DFT results

crystal; symmetry; functional; lowest optical phonon at the zone centre (negative if imaginary) [cm⁻¹]
Ag5Ni3; P2/m; DFT-PBEsol; 57.46
Ti2Fe7; Fmmm; DFT-PBEsol; 120.4